Computed values

Formula  Case  Functional  Remark  Result
O2 on amorphous SiO2 carrying OSiMe3 and OH at 2.1 and 2.1 per nm², respectively  non-dissociative adsorption, θ = 0.69 nm⁻²  rev-vdW-DF2//r2SCAN+rVV10  not checked against measurements; one small patch, and a learned potential made the glass; the surface is metastable, as it has a lower form; at best metastable, as a reacted form is lower in r2SCAN+rVV10  electronic adsorption energy ΔE_ads, exothermic negative -0.16 eV
CH3 adsorbed on CH3-covered Rh(111) (initial coverage 7.9 per nm²)  supercell area of 1.01 nm²  r2SCAN+rVV10//rev-vdW-DF2  the same calculation in rev-vdW-DF2 missed its lab check on clean surfaces; the layer rearranges into a higher form than its reference, and a lower one may exist; the search may have missed a lower arrangement of the layer; the slab's lower magnetic state isn't used  adsorbate binding energy (negative = attractive) -1.06 eV; ΔE_ads relative to the clean surface (positive = weaker adsorption) 1.08 eV
SiI3N(CH3)2 adsorbed on Si-terminated TaSi2(10-12)  -  r2SCAN+rVV10//rev-vdW-DF2  the same calculation in rev-vdW-DF2 missed its lab check  adsorbate binding energy (negative = attractive) -0.94 eV; formation energy with respect to gaseous CH4, NH3, SiH4, HI and H2 -1.47 eV
F2 adsorbed on a bare anatase TiO2(101) slab  non-dissociative adsorption, θ = 0.86 nm⁻²  ωB97M-V//r2SCAN+rVV10  not checked against measurements; at best metastable, as a reacted form is lower in r2SCAN+rVV10  electronic adsorption energy ΔE_ads, exothermic negative -0.09 eV
HI(ads) on θ-CuAl2(001) (Al-term., 10.9 F/nm² preadsorbed)  supercell area of 1.46 nm²  rev-vdW-DF2  this method missed its lab check on clean surfaces; the surface itself rearranges; the layer rearranges into a lower form than its reference; the search may have missed a lower arrangement of the layer; may include a further rebuilding of the surface  adsorbate binding energy (negative = attractive) -0.03 eV
SiCl4 adsorbed on amorphous Al2O3 with 7.2 F per nm²  non-dissociative adsorption, θ = 0.90 nm⁻²  RPA+rSE@PBEsol//r2SCAN+rVV10  not checked against measurements; one small patch, and a learned potential made the glass; the surface is metastable, as it has a lower form  electronic adsorption energy ΔE_ads, exothermic negative -0.55 eV
Zr(NEtMe)4 adsorbed on bare bixbyite In2O3(111)  non-dissociative adsorption, θ = 0.56 nm⁻²  HSE06-D3//r2SCAN+rVV10  not checked against measurements  electronic adsorption energy ΔE_ads, exothermic negative -3.36 eV
atomic N adsorbed on the clean TiN(100) surface  areal density of adsorbates: 0.86 nm⁻²  r2SCAN+rVV10  this method missed its lab check; a bond of the surface opens  electronic adsorption energy ΔE_ads, exothermic negative -3.84 eV; ΔE_ads relative to ½ N2(g) 0.95 eV
AlCl3(ads) on clean Ti(0001)  non-dissociative adsorption, θ = 0.84 nm⁻²  r2SCAN+rVV10  this method missed its lab check; may include a change of the slab's magnetic state; the slab's magnetism is unchecked; the slab's magnetism is probably much exaggerated; counts from the monomer, though the vapour can be largely dimers; at best metastable, as a reacted form is lower in r2SCAN+rVV10  electronic adsorption energy ΔE_ads, exothermic negative -3.17 eV
hexafluoroacetylacetone (enol) adsorbed on amorphous InGaZnO4 with 6.9 OH per nm²  coverage 0.86 per nm², intact  rev-vdW-DF2//r2SCAN+rVV10  not checked against measurements; one small patch, and a learned potential made the glass; the surface is metastable, as it has a lower form; at best metastable, as a reacted form is lower in r2SCAN+rVV10; a bond of the surface opens  electronic adsorption energy ΔE_ads, exothermic negative -1.01 eV
adsorbed TaF5 on unpassivated Ge(100) with a p(2×2) buckled-dimer reconstruction  non-dissociative adsorption, θ = 0.78 nm⁻²  RPBE-D3//r2SCAN+rVV10  the same calculation in r2SCAN+rVV10 missed its lab check; counts from the monomer, though the vapour can be largely dimers  electronic adsorption energy ΔE_ads, exothermic negative -0.62 eV
RuF3 on Al-terminated RuAl(100)  -  r2SCAN+rVV10//rev-vdW-DF2  the same calculation in rev-vdW-DF2 missed its lab check; some starts fell apart, so it may be short-lived  adsorbate binding energy (negative = attractive) -6.31 eV; E_form (ref. Ru(s), HF(g), H2(g)) -2.29 eV
GaEt3 adsorbed on bare Pt(111)  non-dissociative adsorption, θ = 0.94 nm⁻²  rev-vdW-DF2  the same calculation in r2SCAN+rVV10 missed its lab check; at best metastable, as a reacted form is lower in r2SCAN+rVV10  electronic adsorption energy ΔE_ads, exothermic negative -1.18 eV
1,3-cyclohexadiene on the Mo(110) surface  chd: 1,3-cyclohexadiene  rev-vdW-DF2  this method missed its lab check  adsorbate binding energy (negative = attractive) -2.67 eV; formation energy relative to CH4(g) and H2(g) 3.88 eV
ScBr3 adsorbed on the Al/Sc-terminated Al3Sc(111) surface  -  optB88-vdW//rev-vdW-DF2  the same calculation in rev-vdW-DF2 missed its lab check  adsorbate binding energy (negative = attractive) -3.29 eV; E_form (ref. Sc(s), HBr(g), H2(g)) -7.87 eV
H2S on GaN(0001) covered by F at three-quarters of a monolayer, counted per top Ga atom  non-dissociative adsorption, θ = 0.95 nm⁻²  rev-vdW-DF2//r2SCAN+rVV10  not checked against measurements; the slab has an unscreened polarization field; a bond of the surface opens  electronic adsorption energy ΔE_ads, exothermic negative -1.42 eV
SiF2(ads) on clean Ru(0001)  non-dissociative adsorption, θ = 0.99 nm⁻²  r2SCAN+rVV10  this method missed its lab check  electronic adsorption energy ΔE_ads, exothermic negative -3.29 eV
NH3 adsorbed on the Al/Co-terminated CoAl(110) surface  -  r2SCAN+rVV10//rev-vdW-DF2  the same calculation in rev-vdW-DF2 missed its lab check; the slab's lower magnetic state isn't used  adsorbate binding energy (negative = attractive) -1.13 eV
HCl adsorbed on bare Al(111)  coverage 0.91 per nm², intact  RPA@PBEsol//r2SCAN+rVV10  not checked against measurements; at best metastable, as a reacted form is lower in r2SCAN+rVV10  electronic adsorption energy ΔE_ads, exothermic negative -0.07 eV
RuCl2(CO)3 adsorbed on Ru/Si-terminated CsCl-type RuSi(110)  -  r2SCAN+rVV10//rev-vdW-DF2  the same calculation in rev-vdW-DF2 missed its lab check  adsorbate binding energy (negative = attractive) -3.37 eV; ΔE_form, energy zero set by solid Ru and CH4, H2O, HCl and H2 gases 3.41 eV
HBr on θ-TaN(0001) capped by one full layer of NH standing in for the next N layer  non-dissociative adsorption, θ = 1.12 nm⁻²  r2SCAN+rVV10  not checked against measurements; an idealized termination; at best metastable, as a reacted form is lower in r2SCAN+rVV10  electronic adsorption energy ΔE_ads, exothermic negative -0.41 eV
trisilylamine adsorbed on bare InP(110)  coverage 0.68 per nm², intact  HSE06-D3//r2SCAN+rVV10  the same calculation in r2SCAN+rVV10 missed its lab check  electronic adsorption energy ΔE_ads, exothermic negative -1.04 eV
Al(CH3)2F on Al-terminated Al3Ta(110)  -  optB88-vdW//rev-vdW-DF2  the same calculation in rev-vdW-DF2 missed its lab check  adsorbate binding energy (negative = attractive) -1.54 eV; formation energy referenced to solid Al and gas-phase CH4, HF and H2 -1.88 eV
SiH4 adsorption on the pristine WC(0001) slab with W termination  non-dissociative adsorption, θ = 1.14 nm⁻²  rev-vdW-DF2  the same calculation in r2SCAN+rVV10 missed its lab check; at best metastable, as a reacted form is lower in r2SCAN+rVV10  electronic adsorption energy ΔE_ads, exothermic negative -2.73 eV
Si(OEt)4 adsorbed on Si0.5Ge0.5(100)-(2×1), with one Cl on each dimer atom  coverage 0.82 per nm², intact  ωB97M-V//r2SCAN+rVV10  not checked against measurements; one random arrangement of the alloy  electronic adsorption energy ΔE_ads, exothermic negative -0.66 eV
WOI4 on Si-terminated tetragonal WSi2(112)  -  RPBE//rev-vdW-DF2  the same calculation in rev-vdW-DF2 missed its lab check; the surface itself rearranges; some starts fell apart, so it may be short-lived  adsorbate binding energy (negative = attractive) -1.88 eV; formation energy referenced to solid W and gas-phase HI, H2O and H2 -2.95 eV
CH3CH2OH adsorbed on Ni(111)  -  optB88-vdW//rev-vdW-DF2  the same calculation in rev-vdW-DF2 missed its lab check  adsorbate binding energy (negative = attractive) -0.73 eV; E_form (ref. CH4(g), H2O(g), H2(g)) 0.92 eV
CH2CCCCH2 on (010)-oriented ScSi with a mixed Sc/Si terminating layer (crystal axes chosen so that c < a < b)  -  RPBE//rev-vdW-DF2  the same calculation in rev-vdW-DF2 missed its lab check  adsorbate binding energy (negative = attractive) -2.21 eV; formation energy relative to CH4(g) and H2(g) 7.20 eV
CH3 adsorbed on Si-terminated tetragonal MoSi2(112)  -  rev-vdW-DF2  this method missed its lab check  adsorbate binding energy (negative = attractive) -2.84 eV; formation energy relative to CH4(g) and H2(g) -0.38 eV
SiMe3Cl adsorbed on β-Si3N4(0001) with 6.0 F and 6.0 NH per nm²  non-dissociative adsorption, θ = 0.67 nm⁻²  rev-vdW-DF2//r2SCAN+rVV10  not checked against measurements  electronic adsorption energy ΔE_ads, exothermic negative -0.39 eV
Hf(NEt2)4 adsorbed on Si(100)-(2×1), with one OH and one H on each dimer, and every OH on the same side of the row  non-dissociative adsorption, θ = 0.42 nm⁻²  RPBE-D3//r2SCAN+rVV10  not checked against measurements; at best metastable, as a reacted form is lower in r2SCAN+rVV10  electronic adsorption energy ΔE_ads, exothermic negative -0.93 eV
NiCp2 adsorbed on a free monolayer of MoS2  non-dissociative adsorption, θ = 0.72 nm⁻²  HSE06-D3//r2SCAN+rVV10  not checked against measurements  electronic adsorption energy ΔE_ads, exothermic negative -0.67 eV